First-principles data

[rev-vdW-DF2] AlCl4(ads) on Al-terminated CuAl2(001), θ phase (remark: this method missed its lab check; some starts fell apart, so it may be short-lived): formation energy relative to Al(s), HCl(g) and H2(g) = -6.42 eV
[ωB97M-V/SMD//B3LYP-D4] the aqueous oxidation of the Ge-Si bond of GeH2(SiH3)-SiH3 (a cluster model of SiGe) by H2O2 with HCl, 3 further explicit waters, etchant at 1 mol/L, its parts already together, one-step oxidation (remark: this method missed its lab check): electronic energy change on forming the reactant complex from the isolated reactants = -25.2 kJ mol⁻¹, electronic energy of the transition state relative to the separated reactants (Ge-O forms, Si-O forms, Ge-Si breaks, O-O breaks and H transfer) = 91.5 kJ/mol, product complex (PC) electronic energy relative to infinitely separated reactants = -470.5 kJ mol⁻¹
[r²SCAN] wurtzite GaN with Ge on 6.25% of the cation sites and compensating vacancies on 2.08% of the cation sites, stress-free, one quasi-random Ga44Ge3N48 cell, single domain (remark: not checked against measurements): stiffness coefficient C11 = 347 GPa, stiffness coefficient C12 = 126 GPa, stiffness coefficient C13 = 90 GPa, stiffness coefficient C33 = 382 GPa, stiffness coefficient C44 = 94 GPa
[PBEsol + Kubo-Greenwood] NiSi (Pnma), randomly placed Ni atoms on Si sites, 6.2 per 100 lattice sites, or 12% of the Si sites, atoms at rest, averaged over directions (remark: not checked against measurements; many defects may have changed form on relaxing; a cell changed shape, which a film might not allow; not fully relaxed): residual (zero-temperature) resistivity = 89.4 μΩ cm, specific residual resistivity of the defects ρ_0/c = 14 μΩ cm per % of sites